crystal; symmetry; case; theory; remark; result
diamond cubic Si; Fd-3m; Zn on Si's site next to interstitial O, in its lowest form at each charge; DD-r2SCAN; the pair may not be bound; "transition level ε(-1/-2) measured from the VBM 0.94 eV; pressure derivative of the (-1/-2) level position above the valence-band maximum -3 meV/GPa; pressure coefficient of the depth of the (-1/-2) charge transition level below the conduction band edge -14 meV/GPa"
corundum (aluminum(III) oxide); -; Sb_Al center; G₀W₀@r2SCAN + r2SCAN relaxation energies; "a charge may not be stable; the host's gap may be too narrow; not converged with the cell's size; not checked against measurements"; "transition level ε(0/-1) measured from the VBM 7.70 eV; transition level ε(-1/-2) measured from the VBM 7.76 eV"